Calculated properties

r²SCAN+rVV10 gives the (111) facet of Pb<sub>2</sub>Pa<sub>2</sub>O<sub>7</sub> (space group Fd-3m) an E<sub>surf</sub> of 0.87 J/m².